GeTaSi2C3Sn [Cm]; HSE12s; near-Fermi-level density of states (DOS, window half-width ≈ 0.2 eV): 0.287 states/eV per atom
WTi2Si6 [C222]; DFT-LDA; near-Fermi-level density of states (DOS, window half-width ≈ 0.2 eV): 0.276 states/eV per atom